Computed values

Formula & Space group & Theory & Remark & Energy of mixing from LiNbO3 and LiTaO3 in the C2/m structure [meV/atom] \\
\hline
Li2TaNbO6 & C2 & PBEsol & doubtful: the cell and its end members may not have kept one structure & 0.688 \\